r2SCAN meta-GGA gives LaIn5Al (P4/mmm) a width of the photon-energy range with hyperbolic dispersion of 0.00 eV and an average interband contribution to Im(ε) in the 800–2500 nm range of 48.
r2SCAN meta-GGA predicts that Ti$_{2}$V$_{2}$Co (I4/mmm, No. 139) has a width of the photon-energy range with hyperbolic dispersion of 0.00 eV and an average interband contribution to Im(ε) in the 800–2500 nm range of 42.
r2SCAN meta-GGA gives CaAuIn$_{6}$ (P4/mmm, No. 123) a width of the photon-energy range with hyperbolic dispersion of 0.00 eV and an average interband contribution to Im(ε) in the 800–2500 nm range of 40.
r2SCAN meta-GGA gives LaAgGa$_{3}$ (I4mm, No. 107) a width of the photon-energy range with hyperbolic dispersion of 0.00 eV and an average interband contribution to Im(ε) in the 800–2500 nm range of 46.
r2SCAN meta-GGA gives Y$_{3}$Mg (Immm, No. 71) a width of the photon-energy range with hyperbolic dispersion of 0.00 eV and an average interband contribution to Im(ε) in the 800–2500 nm range of 28.
r2SCAN meta-GGA gives Sc$_{5}$Pt$_{2}$Au (Pbam, No. 55) a width of the photon-energy range with hyperbolic dispersion of 0.00 eV and an average interband contribution to Im(ε) in the 800–2500 nm range of 35.
r2SCAN meta-GGA gives Mo$_{5}$Rh$_{6}$Pd (Immm, No. 71) a width of the photon-energy range with hyperbolic dispersion of 0.00 eV and an average interband contribution to Im(ε) in the 800–2500 nm range of 86.
r2SCAN meta-GGA gives SrYIn$_{6}$ (P4/mmm, No. 123) a width of the photon-energy range with hyperbolic dispersion of 0.00 eV and an average interband contribution to Im(ε) in the 800–2500 nm range of 52.
r2SCAN meta-GGA predicts that Sr$_{2}$Zn$_{7}$ (R$\bar{3}$m, No. 166) has a width of the photon-energy range with hyperbolic dispersion of 0.00 eV and an average interband contribution to Im(ε) in the 800–2500 nm range of 49.
r2SCAN meta-GGA gives La$_{2}$YAl$_{3}$ (Cmmm, No. 65) a width of the photon-energy range with hyperbolic dispersion of 0.00 eV and an average interband contribution to Im(ε) in the 800–2500 nm range of 32.
r2SCAN meta-GGA predicts that SrPd$_{3}$AuIn (P$\bar{6}$m2, No. 187) has a width of the photon-energy range with hyperbolic dispersion of 0.00 eV and an average interband contribution to Im(ε) in the 800–2500 nm range of 25.
r2SCAN meta-GGA predicts that SrLa$_{4}$Pd$_{4}$ (I4/m, No. 87) has a width of the photon-energy range with hyperbolic dispersion of 0.00 eV and an average interband contribution to Im(ε) in the 800–2500 nm range of 33.
r2SCAN meta-GGA gives EuTl$_{2}$ (P6$_{3}$/mmc, No. 194) a width of the photon-energy range with hyperbolic dispersion of 0.00 eV and an average interband contribution to Im(ε) in the 800–2500 nm range of 33.
r2SCAN meta-GGA predicts that LaAu$_{4}$Ge$_{2}$ (Cmmm, No. 65) has a width of the photon-energy range with hyperbolic dispersion of 0.00 eV and an average interband contribution to Im(ε) in the 800–2500 nm range of 32.
r2SCAN meta-GGA predicts that Cu$_{3}$Zn$_{2}$Al$_{2}$ (R$\bar{3}$m, No. 166) has a width of the photon-energy range with hyperbolic dispersion of 0.00 eV and an average interband contribution to Im(ε) in the 800–2500 nm range of 21.
r2SCAN meta-GGA predicts that Ca$_{3}$TaNb$_{3}$N$_{8}$ (R$\bar{3}$m, No. 166) has a width of the photon-energy range with hyperbolic dispersion of 0.03 eV and an average interband contribution to Im(ε) in the 800–2500 nm range of 2.8.